Computed values

BaTiN2 (010) surface in Cmce, No. 64; r2SCAN (remark: on (010), with the saddle 0.04 eV below the gas); kinetic barrier to dissociative adsorption of H2 gas with the r2SCAN meta-GGA 0 eV
LiRuZnSb (110) surface in F-43m, No. 216; r2SCAN (remark: on (110), nearest to Ru); kinetic barrier to dissociative adsorption of H2 gas with the r2SCAN meta-GGA 0.15 eV